Computed values

We ran transition-state theory on optB88-vdW//r2SCAN+rVV10 on the reaction C5H7N2* + H2O → IMe + OH* at a full inhibitor layer of 1,3-dimethylimidazol-2-ylidene (bound by IMe → C5H7N2* + ½ H2; 3.8 per nm²) on bare ruthenium(0001) (cell footprint 1.57 nm², gas pressure set to 10 Pa) (remark: r2SCAN+rVV10 missed its lab check on layers' densities and losses; may be too slow, as its settled product isn't used; the loss may only thin the layer; with estimated vibrations) and found that its log10 of the net rate per site in s⁻¹, ignoring competing reactions (150 °C) is -15.3, its log10 of the net rate per site in s⁻¹, ignoring competing reactions (250 °C) is -10.8, its log10 of the net rate per site in s⁻¹, ignoring competing reactions (350 °C) is -7.8 and its log10 of the net rate per site in s⁻¹, ignoring competing reactions (450 °C) is -5.8. When the reaction O-[C3H9Si]* + SiH2I2 → O-SiH2I* + [C3H9Si]I at a full inhibitor layer of (dimethylamino)trimethylsilane (bound by SiMe3(NMe2) + H* → SiC3H9* + C2H7N; 2.8 per nm²) on a-SiO₂ (4.1 OH/nm²) (cell footprint 1.45 nm², gas pressure set to 10 Pa) is calculated with transition-state theory on rev-vdW-DF2//r2SCAN+rVV10 (remark: not checked against measurements; one patch of a glass that a learned potential made; the slab has a lower form; with estimated vibrations), the log10 of the net rate per site in s⁻¹, ignoring competing reactions (250 °C) is -19.6, the log10 of the net rate per site in s⁻¹, ignoring competing reactions (400 °C) is -15.5 and the log10 of the net rate per site in s⁻¹, ignoring competing reactions (550 °C) is -12.8.